We ran r2SCAN ΔSCF on r2SCAN+rVV10 geometries on a surface Mo atom (bonded to O and 10 Mo, and to O of the adsorbate; 1.1 Å below the adsorbate-free surface's top heavy atom) beside intact adsorbed H2O on p(2×1)-O/Mo(110) (0.5 ML, threefold hollow) (coverage 0.89 per nm²) and found that its Fermi-referenced Mo 3d5/2 XPS binding energy calibrated to a single measured peak is 228.16 eV, its molybdenum 3d5/2 core-electron binding energy shift (ΔCEBE) from the same level in the substrate is 0.26 eV, its Mo 3d5/2 CLS in the initial-state approximation, relative to the substrate peak is 0.42 eV and its final-state component of the Mo 3d5/2 CLS (referenced to the substrate line) is -0.16 eV.